Computed values

CaAgPO4 in Cmcm, No. 63, (010) surface, half a plane of O termination above Ag, from the bulk band edges by DFT-r2SCAN → ionization energy 6.54 eV
BaSi7N10 in Pc, No. 7, substitutional K on the Ba site (K_Ba) by r2SCAN with HSE06 band edges (remark: further charges may be stable) → no. of unpaired e⁻ (charge 0) 1, no. of unpaired e⁻ (charge -1) 0.00